Calculated properties

Formula; Symmetry; Theory; Result
CaAgW2O8; P-1, #2; r²SCAN; "elastic tensor component C44 25.5 GPa; elastic tensor component C55 69.1 GPa; elastic tensor component C66 51.6 GPa; elastic tensor component C14 6.2 GPa; elastic tensor component C15 6.6 GPa; elastic tensor component C16 -8.8 GPa"
Cr5Te6Se2; C2/m, #12; r²SCAN; "elastic tensor component C44 29.0 GPa; elastic tensor component C55 26.5 GPa; elastic tensor component C66 25.3 GPa; elastic tensor component C15 -0.7 GPa; elastic tensor component C25 -2.5 GPa; elastic tensor component C35 2.4 GPa"
Ni3PdSi4; P21/m, #11; r²SCAN; "elastic tensor component C44 99.6 GPa; elastic tensor component C55 128 GPa; elastic tensor component C66 118 GPa; elastic tensor component C15 -2.7 GPa; elastic tensor component C25 -1.2 GPa; elastic tensor component C35 -1.3 GPa"
NbNiRuIr; Pmmm, #47; r²SCAN; "elastic tensor component C44 190 GPa; elastic tensor component C55 192 GPa; elastic tensor component C66 189 GPa"
Ag2MnInSe4; I-4, #82; r²SCAN+rVV10; "elastic tensor component C11 62.4 GPa; elastic tensor component C12 54.7 GPa; elastic tensor component C13 51.6 GPa; elastic tensor component C33 57.8 GPa; elastic tensor component C44 11.0 GPa; elastic tensor component C66 15.5 GPa"
Ag3OF; C2/m, #12; r²SCAN; "elastic tensor component C44 17.0 GPa; elastic tensor component C55 11.1 GPa; elastic tensor component C66 8.5 GPa; elastic tensor component C15 -1.1 GPa; elastic tensor component C25 1.1 GPa; elastic tensor component C35 3.5 GPa"
Hf5TaC6; C2/m, #12; r²SCAN; "elastic tensor component C44 217 GPa; elastic tensor component C55 215 GPa; elastic tensor component C66 209 GPa; elastic tensor component C15 -9.7 GPa; elastic tensor component C25 10.4 GPa; elastic tensor component C35 0.2 GPa"
Sc3As2Te; I4/mmm; r²SCAN; "elastic tensor component C11 151 GPa; elastic tensor component C12 66.4 GPa; elastic tensor component C13 28.1 GPa; elastic tensor component C33 196 GPa; elastic tensor component C44 41.8 GPa; elastic tensor component C66 80.9 GPa"
Pd5TlP; P4/mmm, #123; r²SCAN; "elastic tensor component C11 222 GPa; elastic tensor component C12 166 GPa; elastic tensor component C13 109 GPa; elastic tensor component C33 237 GPa; elastic tensor component C44 47.3 GPa; elastic tensor component C66 99.0 GPa"
Ba3AgZn3; C2/m; r²SCAN; "elastic tensor component C11 31.2 GPa; elastic tensor component C12 20.4 GPa; elastic tensor component C13 14.3 GPa; elastic tensor component C22 27.4 GPa; elastic tensor component C23 26.5 GPa; elastic tensor component C33 33.3 GPa"
Hf4MnRu3; Pmmm, #47; r²SCAN; "elastic tensor component C11 395 GPa; elastic tensor component C12 106 GPa; elastic tensor component C13 104 GPa; elastic tensor component C22 321 GPa; elastic tensor component C23 161 GPa; elastic tensor component C33 327 GPa"
NbNiSe3; P21/m, #11; r²SCAN+rVV10; "elastic tensor component C11 120 GPa; elastic tensor component C12 39.1 GPa; elastic tensor component C13 -0.4 GPa; elastic tensor component C22 127 GPa; elastic tensor component C23 13.8 GPa; elastic tensor component C33 43.3 GPa"